Calculated properties

[PBEsol] (110) Cu surface, film 14.2 angstroms in thickness: density of states within about 0.2 eV of the Fermi energy = 0.304 states/eV per atom
[PET-OMat-S (machine-learned potential)] CdSnPSb (R3m, rhombohedral), Se dopant on a P site, 1 out of 7: ΔE_sub = -0.87 eV
[rVV10] Ta3HfTi4Si8 (Pmm2) (remark: doubtful: it includes the strain energy of another functional's geometry): excess enthalpy over a mechanical mixture of Pmm2 Ta3Ti5Si8 and Pmm2 Ta3Hf5Si8 = 3.354 meV per atom
[r2SCAN] PtTe (R-3m, rhombohedral), freestanding sheet, 1-layer-thick film: density of states within about 0.2 eV of the Fermi energy = 0.512 states/eV per atom
[TPSS] (110) rutile SnO2 surface (P4_2/mnm, tetragonal), film 10.1 angstroms in thickness: IP = 7.28 eV; vs experimental value: SnO2 (P42/mnm): ionisation energy = 7.9 eV
[PBEsol] ordered Hf0.5Zr0.5Al3 (I4mm, tetragonal): formation energy per atom = -0.46 eV/atom
[PBEsol] ordered Al0.25Ga0.75F3 (Im-3m, cubic): mean atomic volume = 13.5 Å3/atom
[HSE06] wurtzite InSb (P63mc), (10-10) surface, 16.2 Å film: EA = 4.01 eV; vs experimental value: InSb (F-43m): electron affinity = 4.6 eV